| Compound | Symmetry | System | Functional | Theoretical Eg [eV] | lab value |
|---|---|---|---|---|---|
| KLaZr2O6 | Pmm2 | at 4 GPa | r2SCAN | 3.79 | - |
| HfTa5Ti4Si6 | Amm2 | - | r2SCAN | 0.00 | - |
| double perovskite Sr₂MgWO₆ | I4/m, tetragonal | -3.6% equibiaxial strain in (001), other strain components zero | PBE0@PBE | 5.63 | unstrained Sr2MgWO6 (I4/m): optical gap 3.6 eV (onset of absorption, approximate) |
| B1 BaS | - | - | LDA (VWN) | 2.04 | band gap 3.78 eV |
| orthorhombic F10 Ge3 Hf1 | Pmmm, orthorhombic | - | HSE06@PBE | 4.28 | - |
| orthorhombic ordered Ge₀.₂₅Si₀.₇₅O₂ | Cmmm, orthorhombic | +3% (010) biaxial strain | HSE06@PBE | 4.81 | - |
| Sr2NbTiO6 | P4/mmm | +1% biaxial strain in the (001) plane, other dimensions held | PW91 | 0.00 | - |
| h-BN | P6₃/mmc, hexagonal | - | vdW-DF2 | 3.66 | band gap 6.4 eV (hexagonal, approximate) |